Computed values

When Pb2Hg2S3Se (space group R-3m) is calculated with LDA, the volume is 22.6 Å³/atom.

When CuIn<sub>2</sub>AsSe<sub>2</sub> (space group I-4m2, tetragonal) (biaxially strained by +3% in the (001) plane, cell otherwise fixed) is calculated with HSE06, the calculated band gap is 0.27 eV.

We ran HSE06 on SrGa<sub>2</sub>Te<sub>4</sub> (space group Cccm, orthorhombic) and found that its lowest optical phonon at the zone centre (negative if imaginary) is 32.60 cm⁻¹.

When HfSn<sub>4</sub>Se<sub>9</sub>Te (space group P3m1, trigonal) is calculated with r2SCAN+rVV10, the density of states within about 0.4 eV of the Fermi level is 0.085 states/eV per atom.

We ran SOGGA11 on YRhBC (space group P4/nmm) and found that its density of states within about 0.2 eV of the Fermi level is 0.419 states/eV per atom.

When Ag<sub>3</sub>NbSe<sub>2</sub>Te<sub>2</sub> (space group Cmm2, orthorhombic) is calculated with HSE06, the calculated band gap is 1.78 eV.

When CsLi2P (space group Pmmn) is calculated with HSE06, the calculated smallest direct gap is 1.760 eV.

We ran r²SCAN on 1T-palladium diselenide (+1.5% shear deformation between [0001] and [1-100]) and found that its mean distance to the nearest neighbour is 2.527 Å, its shortest distance from Pd to its first shell of neighbours is 2.527 Å and its longest distance from Pd to its first shell of neighbours is 2.528 Å.

We ran rVV10 on Ga<sub>2</sub>H<sub>2</sub>IBr<sub>3</sub> (space group P3m1, trigonal) and found that its volume is 21.2 Å³/atom.

When MgHfCu4 (space group F-43m) is calculated with optPBE-vdW, the Poisson's ratio (Hill average) is 0.295, the longitudinal speed of sound in a polycrystal is 4.680 km/s, the transverse speed of sound in a polycrystal is 2.522 km/s and the elastic Debye temperature is 342.4 K.

We ran GGA-PBEsol on ZrTiPt2Si2 (space group P-4m2) (-0.8% biaxial strain in the (100) plane) and found that its energy relative to the unstrained cell is 2.132 meV/atom and its mean in-plane stress, positive in tension is -2.451 GPa.

When Zn<sub>2</sub>SnGeP<sub>4</sub> (space group I-4, tetragonal) is calculated with GGA-PBEsol, the lowest optical phonon at the zone centre (negative if imaginary) is 85.69 cm⁻¹.